We ran harmonic transition-state theory on optB88-vdW//rev-vdW-DF2 on the reaction Al(CH3CH(CH2)CH3)3* → Al(CH3CH(CH2)CH3)2* + CH3CH(CH2)CH3* on Al-terminated θ-CuAl2(001) precovered with 1.6 CH3CH(CH2)CH3 per nm² (surface cell area 1.83 nm²) (remark: the same calculation in rev-vdW-DF2 missed its lab check on clean surfaces' barriers; the layer rearranges into a lower form than its reference; an adsorbed state may be short-lived; it may split as it lands; counts from the reactant's rearranged layer; the top may be too high, as its layer is in a higher form than the reactant's; no saddle, as the path falls straight to the products; may be too fast, as any rise to the separated fragments isn't counted) and found that its log10 of the forward rate constant in s⁻¹ at 200 °C is 9.4, its log10 of the forward rate constant in s⁻¹ at 300 °C is 9.9 and its log10 of the forward rate constant in s⁻¹ at 400 °C is 10.2. When Si–N bond cleavage in SiF$_{3}$-N(SiH$_{3}$)$_{2}$ (a silicon nitride cluster model) by OH⁻ with N(CH$_{3}$)$_{4}$⁺ in aqueous solution (microsolvated by 3 additional H2O, c(preassociated etchant) = 1 mol/L, associative path) is calculated with ωB97M-V/SMD//B3LYP-D4 (remark: this method missed its lab check), the ΔG of the reactant complex vs. separated reactants (25 °C) is 23.8 kJ mol⁻¹, the Gibbs free energy of the intermediate (adduct) relative to the separated reactants at 25 °C is -87.3 kJ mol⁻¹, the ΔG‡ of TS2 (Si–N scission with 2 H transfers, 25 °C) measured from the separated reactants is -1.2 kJ mol⁻¹ and the product-complex free energy at 25 °C, referenced to the free reactants is -108.4 kJ mol⁻¹. We ran HSE06 on r2SCAN geometries on an O atom (neighbours Zn at 1.93 Å (which has 5 O), Zn at 1.99 Å (4 O), Zn at 2.02 Å (4 O), In at 2.22 Å (4 O); 2.91 Å from the defect) at an O vacancy holding one H (charge 0; as H on metal; the missing O was bonded to 1 In, 2 Ga and 1 Zn; nearest metals Ga at 1.7 Å, In at 1.8 Å, Ga at 2.1 Å, Zn at 2.6 Å and Zn at 3.6 Å) in amorphous In-Ga-Zn oxide (In:Ga:Zn = 1:2:1) (remark: not checked against measurements; a learned potential made the glass; this form is never the stable one in HSE06) and found that its ¹⁷O isotropic hfcc is -38.4 MHz, its principal value of A(¹⁷O) with the smallest magnitude is -29.0 MHz, its intermediate-magnitude principal component of the oxygen-17 hyperfine interaction is -29.1 MHz and its largest-magnitude ¹⁷O A-tensor principal component is -57.1 MHz. When wurtzite-type AlN with magnesium substituted on 8.33% and silicon on 8.33% of the cation sites ((0001) film, biaxial strain ε = +1%, one Al$_{40}$Mg$_{4}$Si$_{4}$N$_{48}$ quasirandom cell, no domain walls) is calculated with LDA (remark: the same calculation in r2SCAN+rVV10 missed its lab check), the effective piezoelectric coefficient d$_{33}$,f of a clamped film along the film normal is 5.78 pm/V.